Sr2Ca2SbBiO (space group I4mm), -2% uniaxial strain along [001] by r2SCAN -> average transverse strain 0.382 %
Mg4Mn4SiGe3 (space group I4mm) by r2SCAN -> density of states within about 0.4 eV of the Fermi energy 0.484 states/eV per atom, spin polarisation of the electronic states near the Fermi level -11.41 %, Γ-point frequency of the computational cell's topmost phonon branch 309.7 1/cm, highest spin magnetic moment among all atomic sites 3.536 Bohr magnetons, excess enthalpy over a mechanical mixture of P4/nmm MgMnSi and P4/nmm MgMnGe 3.438 meV/atom